Computed values

Compound  Symmetry  Case  Functional  Remark  Result  expt.
monoclinic Al2In2N3Sb  Pm, #6  -1.5% biaxial strain in the (100) plane  DFT-r2SCAN  -  mean density of states in a window of roughly ±0.2 eV centred on EF 0.141 states/eV per atom; average in-plane stress (σxx + σyy)/2 (tensile > 0) -3.196 GPa  -
VMnGa  I4mm  +0.75% uniaxial strain along [001]  LAK  -  mean density of states in a window of roughly ±0.2 eV centred on EF 0.913 states/eV per atom; mean carrier speed at the Fermi energy 2.569 10⁵ m/s; E_strain 0.350 meV per atom; axial stress under uniaxial loading (tensile positive) 1.444 GPa  -
Ba2ZrTiO6  Fm-3m  -0.75% uniaxial strain along [111]  DFT-r2SCAN  without LO-TO splitting  ω_max(Γ) 784 1/cm  -
cubic Ba3InN  Pm-3m, #221  -  DFT (LDA)  -  mean density of states in a window of roughly ±0.4 eV centred on EF 1.229 states/eV per atom; highest phonon frequency at q = 0 for the cell used in the calculation 318.7 1/cm  -
Cu2ZnGa2Se5  Cm  -  DFT-PBEsol  without LO-TO splitting  ω_max(Γ) 262 1/cm  -
hexagonal zirconium(III) nitride  P-62m, #189  -  DFT-r2SCAN  -  ρ 6.625 g/cm³; mean nearest-neighbour distance 2.218 Å; unit-cell parameter a 5.474 Å; lattice parameter c 3.050 Å; mean bond length between the N site and its 5 nearest neighbours 2.248 Å  ZrN (Fm-3m): density 7 g/cm³ (ceramic, true specific gravity)
tetragonal Pd5Se2Sn  I4/mmm, #139  -3% biaxial strain in the (001) plane  rVV10  -  theoretical bandgap 0.00 eV  -
monoclinic As4GeHfSn2  Cm, #8  -  r2SCAN+D3(BJ)  -  ΔHf -0.03 eV atom⁻¹  -
rhombohedral Al2In3N3Sb2  R3m, #160  -  DFT-HSE06  -  theoretical bandgap 0.00 eV  -
orthorhombic NbPt2  Cmcm, #63  -  r2SCAN+SOC  -  mean density of states in a window of roughly ±0.2 eV centred on EF 0.464 states/eV per atom  -
Cs2ZnGeCl6  Fm-3m  -  DFT-HSE06  -  theoretical lowest direct band-gap energy E_dir 3.582 eV  -
cubic AlF6Y  Fm-3m, #225  +3% biaxial strain in the (001) plane, other dimensions held  DFT (LDA)  -  E_strain 22.67 meV per atom; average in-plane stress (σxx + σyy)/2 (tensile > 0) 7.406 GPa  -
tetragonal Al3AsP2  I-4m2, #119  at 1 GPa  DFT-r2SCAN  -  lowest optical phonon frequency at Γ (imaginary shown as negative) 115.9 1/cm; directionally averaged lattice thermal conductivity κL at 300 K 56.36 W/m-K; lattice thermal conductivity κ⊥ (normal to c) at 300 K 64.08 W/m-K; average κL at 300 K (isotopically pure) 56.36 W/m-K  -
Ti5Al2  C2/m  at 6 GPa  DFT-r2SCAN  doubtful: the average over energy may be far from the value at the Fermi level itself, and can even change the other way  mean density of states in a window of roughly ±0.2 eV centred on EF 0.910 states/eV per atom  -
trigonal Bi2LaMgNi2  P-3m1, #164  -  SevenNet-0 (machine-learned potential)  doubtful: it relaxed to a cell whose proportions differ from the given one's by over 8%  bulk modulus B 65 GPa  -
Y3HfN4  Cmmm  -  DFT-PBEsol  -  lowest optical phonon frequency at Γ (imaginary shown as negative) 113.6 1/cm; electron-phonon coupling constant λ 0.313; electron mean free path λ (300 K) 13.48 nm  -